Calculated properties

PBEsol gives hcp Cu in P6$_{3}$/mmc, hexagonal (-0.8% biaxial strain in the (0001) plane) (remark: without LO-TO splitting) a highest-frequency Γ mode without LO–TO splitting of 260 cm^-1.
PET-MAD-S 1.6 (machine-learned potential) gives NbW$_{2}$ in I4/mmm, tetragonal (+1.6% biaxial strain in the (001) plane, other dimensions held) (remark: without LO-TO splitting) a highest-frequency Γ mode without LO–TO splitting of 223 cm^-1.
PET-OMat-S (machine-learned potential) gives VWGe$_{2}$Si$_{2}$ in Amm2, orthorhombic (remark: without LO-TO splitting) a highest-frequency Γ mode without LO–TO splitting of 334 cm^-1.
PBEsol gives WSiGe in P3212 (+0.75% uniaxial strain along [0001]) (remark: without LO-TO splitting) a highest-frequency Γ mode without LO–TO splitting of 351 cm^-1.